Calculated properties

Crystal & Symmetry & Theory & Mean electron effective mass [m_e] \\
\hline
K$_{2}$N$_{2}$Se & C2/c & r²SCAN+rVV10 & 1.40 \\
BaSr$_{4}$Te$_{5}$ & I4/mmm & r²SCAN+rVV10 & 0.40 \\